Simulation summary

crystal	space group	system	functional	remark	result
BaAg5Zn2	Immm	(100) surface, t_film = 10.4 Å	HSE06	-	electronic density of states near the Fermi level (within about 0.2 eV) 0.347 states/eV per atom
Pt3Cu2	P4/m	(110) surface, t_film = 12.9 Å	rev-vdW-DF2	-	electronic density of states near the Fermi level (within about 0.2 eV) 0.981 states/eV per atom
V3Cu	Cmmm	-	HSE06	-	electronic density of states near the Fermi level (within about 0.2 eV) 0.654 states/eV per atom; average electron speed at the Fermi level 4.533 10⁵ m/s
Mg3AgCu2	P4/mmm	(110) surface, t_film = 4.4 Å	HSE06	doubtful	electronic density of states near the Fermi level (within about 0.2 eV) 0.393 states/eV per atom
Zr5Rh4Cu	P4/mmm	(110) surface, t_film = 9.3 Å	HISS	-	electronic density of states near the Fermi level (within about 0.2 eV) 0.503 states/eV per atom
Y3C	R-3m	(11-20) surface, t_film = 3.5 Å	r²SCAN	-	electronic density of states near the Fermi level (within about 0.2 eV) 0.809 states/eV per atom
Sr2Ca	I4/mmm	-	PBEsol	-	electronic density of states near the Fermi level (within about 0.2 eV) 1.264 states/eV per atom
CsBiN	C2/m	-	HSE06	-	electronic density of states near the Fermi level (within about 0.2 eV) 0.422 states/eV per atom
ZrNb2N	P4/nmm	(100) surface, t_film = 4.9 Å	r²SCAN	-	electronic density of states near the Fermi level (within about 0.2 eV) 0.698 states/eV per atom
CeAgAs2	P4/nmm	(100) surface, t_film = 6.1 Å	optPBE-vdW	-	electronic density of states near the Fermi level (within about 0.2 eV) 1.373 states/eV per atom; spin polarization near E_F 55.35 %; highest spin moment of any atom 0.689 Bohr magnetons
Fe2Co2PtNi	P-3m1	-	HSE06	-	electronic density of states near the Fermi level (within about 0.2 eV) 0.220 states/eV per atom; spin polarization near E_F -13.86 %; highest spin moment of any atom 3.320 Bohr magnetons
Ru2Ni3Cu2	R-3m	(11-20) surface, t_film = 5.2 Å	r²SCAN	-	electronic density of states near the Fermi level (within about 0.2 eV) 0.920 states/eV per atom; spin polarization near E_F -26.64 %; highest spin moment of any atom 0.940 Bohr magnetons
IrGe	Pnma	(100) surface, t_film = 13.9 Å	PBEsol	-	electronic density of states near the Fermi level (within about 0.2 eV) 0.564 states/eV per atom
MgIrAgIn	F-43m	(110) surface, t_film = 9.1 Å	r2SCAN+SOC	-	electronic density of states near the Fermi level (within about 0.2 eV) 0.392 states/eV per atom
NbRh	P2_1/m	(001) surface, t_film = 9.7 Å	r²SCAN	-	electronic density of states near the Fermi level (within about 0.2 eV) 0.745 states/eV per atom
TaIrSi	Pnma	(001) surface, t_film = 3.6 Å	PBEsol	-	electronic density of states near the Fermi level (within about 0.2 eV) 1.038 states/eV per atom
Au5Ag4Ge	P4/mmm	(110) surface, t_film = 8.2 Å	HSE06	-	electronic density of states near the Fermi level (within about 0.2 eV) 0.258 states/eV per atom
MgRuRhSi	F-43m	-	r²SCAN	-	electronic density of states near the Fermi level (within about 0.2 eV) 0.270 states/eV per atom; average electron speed at the Fermi level 8.395 10⁵ m/s
YZnSn2	-	film with its surfaces parallel to the (100) planes, thickness ≈ 9 Å, In substituted for the outermost Sn	HISS	-	electronic density of states near the Fermi level (within about 0.2 eV) 0.394 states/eV per atom
Pt5Ag	Cmmm	(100) surface, t_film = 7.9 Å	BEEF-vdW	-	electronic density of states near the Fermi level (within about 0.2 eV) 1.363 states/eV per atom
BaLa3	-	film with its surfaces parallel to the (11-20) planes, ~11 Å thick	HSE12s	-	electronic density of states near the Fermi level (within about 0.2 eV) 1.434 states/eV per atom
YCu4Zn2	I4/mmm	-	r2SCAN+SOC	-	electronic density of states near the Fermi level (within about 0.2 eV) 0.452 states/eV per atom
Pd8AuIn2	C2/m	(001) surface, 18.1 Å film	HSE06	-	electronic density of states near the Fermi level (within about 0.2 eV) 0.314 states/eV per atom
NpS2	P4/nmm	(001) surface, t_film = 7.5 Å	PBEsol	-	electronic density of states near the Fermi level (within about 0.2 eV) 1.853 states/eV per atom; spin polarization near E_F 87.33 %; highest spin moment of any atom 3.558 Bohr magnetons
SrScPt2Ga2	P-3m1	(10-10) surface, 11.4 Å film	HSE06	-	electronic density of states near the Fermi level (within about 0.2 eV) 0.507 states/eV per atom
PdAu4Ag3	I4/mmm	(100) surface, 10.1 Å film	HSE12s	-	electronic density of states near the Fermi level (within about 0.2 eV) 0.193 states/eV per atom
NbGe	P2_13	(001) surface, t_film = 12.7 Å	r²SCAN	-	electronic density of states near the Fermi level (within about 0.2 eV) 0.467 states/eV per atom
La2AgSi3	P-6m2	(11-20) surface, t_film = 8.4 Å	LDA	doubtful	electronic density of states near the Fermi level (within about 0.2 eV) 0.642 states/eV per atom
RhAuCuZn	F-43m	(110) surface, t_film = 8.5 Å	HSE12s	-	electronic density of states near the Fermi level (within about 0.2 eV) 0.196 states/eV per atom
TiCo2Si	Fm-3m	(110) surface, 6.0 Å film	vdW-DF2	-	electronic density of states near the Fermi level (within about 0.2 eV) 0.798 states/eV per atom; highest spin moment of any atom 0.002 Bohr magnetons
Ti2Pt2Pd	P4/mbm	(100) surface, t_film = 7.3 Å	LDA	-	electronic density of states near the Fermi level (within about 0.2 eV) 1.335 states/eV per atom
CaMg5La4	P4/mmm	-	r²SCAN	-	electronic density of states near the Fermi level (within about 0.2 eV) 0.941 states/eV per atom